Calculations on Ti3Nb3Al10 (Cmmm, orthorhombic) with HSE06 yield a mean density of states in a window of roughly ±0.4 eV centred on EF of 0.356 states/eV per atom.
Calculations on a Sb-on-Si substitution in Ta4SiSe8 (F-43m, cubic) (1 of 4 replaced) with optB88-vdW yield a mean density of states in a window of roughly ±0.4 eV centred on EF of 0.553 states/eV per atom.